Relaxed structures from a DFT study of these cases:
- bulk polar (Pca21) HfO2; stress-free
- bulk rutile RuO2; stress-free
- a shorted capacitor of polar (Pca21) HfO2 (001) between O-ended RuO2(100) electrodes; 8 cation planes thick, rutile RuO2 strained to fit the film, abrupt single-domain model

They can include metastable forms, forms that only their symmetry keeps from distorting, and reference structures, such as a clean host or a free molecule. Many lattices were held, and may come from another functional. Learned potentials proposed many of the starting structures, and made any amorphous part.

A periodic stack of film and electrode (48 Hf, 156 O and 30 Ru atoms), relaxed in r2SCAN+rVV10 with its third lattice vector free:
234
Lattice="5.2214 0 0 0 15.0354 0 -1.9366 -6.4973 32.2114" pbc="T T T"
O 0.902 1.515 0.686
O 3.557 11.161 0.702
O 0.91 11.59 0.663
O 4.048 6.224 0.771
O 4.144 3.69 0.866
O 1.474 6.331 0.85
O 1.547 8.929 0.888
O 4.04 13.713 0.99
O 3.587 1.166 1.075
O 4.204 8.714 1.135
O 1.425 14.038 1.12
O 1.524 3.813 1.252
Hf 2.901 5.101 2.147
Hf 0.299 7.438 2.221
Hf 0.021 2.493 2.327
Hf 2.78 10.028 2.293
Hf 0.113 12.617 2.297
Hf 2.73 -0.085 2.455
O 1.726 1.459 3.219
O 4.52 6.034 3.235
O 4.467 10.998 3.17
O 1.825 11.557 3.169
O 1.892 6.444 3.281
O 4.376 0.999 3.391
O 3.573 3.666 3.5
O 1.074 8.852 3.536
O 3.64 8.686 3.648
O 3.743 13.571 3.624
O 0.897 3.711 3.739
O 1.1 13.895 3.663
Hf 2.359 2.574 4.827
Hf -0.222 9.888 4.835
Hf -0.224 4.91 4.901
Hf 2.41 7.587 4.894
Hf 2.382 12.565 4.897
Hf -0.215 -0.11 4.955
O 3.261 0.912 5.732
O 3.294 5.956 5.726
O 0.696 6.541 5.734
O 3.299 10.935 5.702
O 0.672 11.536 5.687
O 0.703 1.493 5.776
O 3.961 3.543 6.127
O 1.359 -1.143 6.195
O 1.362 3.908 6.188
O 3.981 8.569 6.187
O 1.36 8.932 6.16
O 3.957 13.562 6.189
Hf 2.694 -0.096 7.413
Hf 0.096 2.561 7.405
Hf 2.707 4.918 7.401
Hf 0.118 7.568 7.413
Hf 2.728 9.913 7.409
Hf 0.098 12.551 7.406
O 4.415 0.916 8.238
O 4.451 5.927 8.203
O 1.83 11.549 8.214
O 1.804 1.524 8.253
O 1.823 6.553 8.265
O 4.427 10.927 8.256
O 3.725 -1.458 8.72
O 1.112 -1.134 8.708
O 3.74 3.566 8.674
O 1.135 3.904 8.704
O 3.745 8.568 8.745
O 1.133 8.925 8.739
Hf -0.24 -0.133 9.924
Hf 2.394 2.559 9.921
Hf -0.208 4.927 9.914
Hf 2.379 12.559 9.938
Hf 2.368 7.609 9.969
Hf -0.244 9.904 9.98
O 0.658 1.515 10.725
O 3.274 5.936 10.681
O 0.642 11.573 10.725
O 3.292 0.935 10.793
O 0.686 6.543 10.83
O 3.265 10.925 10.806
O 1.345 -1.12 11.223
O 3.968 3.588 11.172
O 1.342 3.884 11.214
O 3.95 -1.452 11.261
O 3.96 8.555 11.317
O 1.349 8.946 11.314
Hf 0.047 2.515 12.395
Hf 2.668 4.966 12.367
Hf 0.091 -2.479 12.461
Hf 2.674 -0.129 12.456
Hf 0.154 7.616 12.544
Hf 2.761 9.914 12.567
O 1.779 1.536 13.208
O 4.411 5.938 13.219
O 1.865 6.58 13.327
O -0.72 10.886 13.31
O 1.835 11.594 13.261
O 4.338 0.965 13.387
O 3.673 3.576 13.631
O 1.078 -1.083 13.747
O 1.076 3.877 13.724
O 3.705 -1.473 13.805
O 3.816 8.511 13.903
O 1.209 8.966 13.896
Hf 2.328 2.585 14.899
Hf -0.33 4.85 14.859
Hf 2.288 -2.441 15.024
Hf -0.392 -0.167 15.049
Hf 2.361 7.609 15.124
Hf -0.264 9.873 15.15
O 0.748 6.376 15.666
O 3.278 10.935 15.664
O 0.943 1.317 15.798
O 3.526 1.209 16.1
O 3.71 3.697 16.106
O 3.478 6.126 16.08
O 0.838 11.34 16.084
O 0.986 -1.221 16.179
O 1.131 3.82 16.246
O 3.637 -1.362 16.382
O 3.798 8.648 16.517
O 1.117 8.706 16.469
Hf 2.164 0.097 17.314
Hf -0.206 2.543 17.318
Hf -0.199 7.121 17.267
Hf 2.413 10.121 17.462
Hf 0.047 -2.396 17.698
Hf 2.459 4.743 17.658
O 0.358 0.84 18.179
O 1.487 6.401 18.26
O 3.77 11.28 18.272
O 1.755 -1.534 18.494
O 3.634 3.406 18.568
O 4.085 5.909 18.637
O 0.964 10.959 18.677
O 0.993 3.508 18.761
O 2.736 0.926 19.049
O 2.607 8.748 18.996
O -0.853 -1.458 19.236
Ru 1.046 1.672 19.938
Ru 2.753 6.913 19.921
Ru -0.729 -3.279 20.128
Ru 2.741 -0.813 20.099
Ru -0.569 4.219 20.103
Ru 1.109 9.495 20.113
O -0.659 2.219 20.571
O 3.018 5.069 20.798
O 0.639 5.546 20.774
O 2.888 -2.558 20.927
O 1.12 -0.057 20.858
O 1.287 7.758 20.886
O -0.585 10.016 20.901
O 2.019 2.471 21.346
O 3.839 7.551 21.366
O 3.71 -0.057 21.529
O 0.258 -2.543 21.58
O 2.064 10.048 21.601
O -0.01 3.828 21.876
Ru 1.805 4.361 22.192
Ru 0.231 6.867 22.235
Ru 3.552 1.746 22.294
Ru 1.878 -3.242 22.424
Ru 0.108 -0.752 22.374
Ru 3.654 9.27 22.387
O 1.808 6.114 23.118
O 1.74 -1.462 23.226
O -0.031 1.055 23.158
O 3.301 3.551 23.152
O 3.507 -3.988 23.265
O 0.035 8.574 23.251
O -0.804 6.054 23.692
O 2.583 1.036 23.807
O 0.884 -3.953 23.918
O -0.876 -1.466 23.884
O 0.905 3.576 23.867
O 2.646 8.593 23.863
Ru 0.972 1.786 24.641
Ru -0.729 4.298 24.603
Ru 2.817 6.809 24.632
Ru 2.71 -0.732 24.707
Ru 1.039 9.304 24.744
Ru -0.747 -3.235 24.757
O 1.079 0.017 25.534
O -0.655 2.505 25.47
O 2.917 5.052 25.451
O 1.202 7.519 25.548
O -0.589 -5.016 25.606
O 2.835 -2.508 25.586
O 1.985 2.558 26.071
O 0.309 5.03 26.063
O 0.228 -2.505 26.238
O -1.545 -0.001 26.17
O -1.424 7.493 26.17
O 2.017 -5.038 26.251
Ru 1.956 4.347 26.902
Ru 0.069 -0.713 27.038
Ru 3.541 1.791 26.963
Ru 0.202 6.764 27.023
Ru 1.839 -3.256 27.101
Ru -1.576 9.245 27.096
O -0.12 1.076 27.829
O 3.524 3.563 27.787
O 1.681 -1.458 27.919
O 1.822 6.064 27.917
O 3.46 -4.005 27.952
O 0.055 8.497 27.975
O 0.975 3.589 28.3
O -0.82 5.93 28.444
O -0.981 -1.43 28.51
O 2.444 1.141 28.455
O 0.822 -3.997 28.566
O 2.685 8.479 28.597
Ru 2.643 -0.592 29.341
Ru 0.803 1.942 29.282
Ru -0.601 4.107 29.298
Ru 1.072 -5.765 29.41
Ru -0.798 -3.199 29.372
Ru 2.901 6.676 29.403
O 0.968 0.209 30.204
O 3.091 4.842 30.229
O 2.782 -2.375 30.268
O -0.465 -4.949 30.401
O -0.826 2.498 30.363
O 0.506 4.907 30.54
O 1.481 7.577 30.594
O -1.654 0.055 30.784
O 2.089 -4.957 30.863
O 1.759 2.564 30.903
O -1.142 7.257 30.865
O 0.024 -2.39 30.984
Hf 3.087 -6.401 31.988
Hf -1.634 -1.619 32.043
Hf 3.182 3.565 31.994
Hf 0.511 6.261 32.009
Hf 0.615 -4.046 32.083
Hf 0.918 1.136 32.093
